Calculated properties

Calculations on the reactant complex of the gas-phase reaction Mo(N(CH3)2)4 + C6H5OH → Mo(OC6H5)(N(CH3)2)3 + HN(CH3)2 (singlet; second reactant: a molecular model of a phenolic hydroxyl; surface modeled: an oxidised carbon mask, or a resist) with ωB97X-D3(BJ) yield a H–N distance (bond formed in the reaction) of 1.83 Å and a Mayer bond order (MBO) of the H–N bond created during the reaction of 0.07.